Zn3Sn3P4 in R3m by r²SCAN+rVV10 -> total magnetic moment per atom 0.00 μ_B/atom
monoclinic AuAl₂TiS₅ in P2₁/m, No. 11 by r²SCAN+rVV10 -> total magnetic moment per atom 0.00 μ_B/atom
trigonal TaGaC in P3̄m1, No. 164 by r²SCAN -> total magnetic moment per atom 0.00 μ_B/atom
tetragonal WCuSi₂ in I4/mmm, No. 139 by r²SCAN -> total magnetic moment per atom 0.00 μ_B/atom
monoclinic MnAuSi₂ in C2/m, No. 12 by r²SCAN -> total magnetic moment per atom 0.00 μ_B/atom
CoB2O3F(NO3) in R3 by r²SCAN+U+rVV10 (remark: the magnetic order is undecided) -> total magnetic moment per atom 0.27 μ_B/atom
orthorhombic SrAgAuGe in Cmcm, No. 63 by r²SCAN -> total magnetic moment per atom 0.00 μ_B/atom
AlWO5 in P21/c by r²SCAN+rVV10 -> total magnetic moment per atom 0.00 μ_B/atom
KNaTi2Te4 in P-3m1 by r²SCAN (remark: the magnetic order is undecided) -> total magnetic moment per atom 0.25 μ_B/atom
orthorhombic CuBSeS in I2₁2₁2₁, No. 24 by r²SCAN -> total magnetic moment per atom 0.00 μ_B/atom
Mo2CoNi3Si3 in Pnma by r²SCAN (remark: the magnetic order is undecided) -> total magnetic moment per atom 0.20 μ_B/atom
orthorhombic Co₂N in Pnnm, No. 58 by r²SCAN -> total magnetic moment per atom 0.00 μ_B/atom